{"formula": "SnV2I6", "sg": "R3m", "case": "ion: I, by: vacancy, directions: 1", "xc": "a search for hops corrected in HSE06 (with a learned potential, which alone relaxed some or all structures)", "remark": "here with no correction for the supercell's size", "activation energy for iodine migration by the vacancy mechanism along the most favourable path, calculated with HSE06 [eV]": 1.56}